Computed values

Q: What does HSE06 give for interstitial H in amorphous InGaZnO4 (168-atom sample no. 4, Fermi level at the conduction band minimum, against ½H2) (remark: a learned potential made the glass; not checked against measurements)?
A: The formation energy at the most stable site in charge state +1 is -1.11 eV and the E_form at the most stable site (q = -1, hydride only for q = -1) is 0.67 eV.

Q: What does transition-state theory on rev-vdW-DF2//r²SCAN+rVV10 give for the reaction Ru(tmm)(CO)3 → Ru(tmm)(CO)2* + CO (Ru(tmm)(CO)3 = tricarbonyl(trimethylenemethane)ruthenium) at a full inhibitor layer of 1,3-dimethylimidazol-2-ylidene (bound by IMe + H* → C5H9N2*; 0.7 per nm²) on a-SiO₂ with a surface OH coverage of 4.1 per nm² (A = 1.45 nm², P = 10 Pa) (remark: not checked against measurements; from a constrained structure, not a true saddle; one patch of a glass that a learned potential made; the slab has a lower form; with estimated vibrations)?
A: The activation energy for reaction out of the adsorbed state from the Arrhenius equation at 250 °C is 1.62 eV, the log10 of the rate constant from the adsorbed state in s⁻¹ at 250 °C is -3.6, the log10(k_−1/s⁻¹) for the reverse step at 250 °C is 6.7 and the log10 of the reactive uptake coefficient at 250 °C is -16.1.